First-principles data

| Crystal | Space group | Functional | Crystal density [g/cm3] | Energy relative to competing phases [meV per atom] | Cohesion energy [eV atom⁻¹] |
|---|---|---|---|---|---|
| BeNiO3 (beryllium nickel oxide) | R-3 | r²SCAN+rVV10 | 4.77 | 178 | 5.05 |
| CuHgAlTe3 | C222 | r²SCAN+rVV10 | 6.35 | 10 | 3.00 |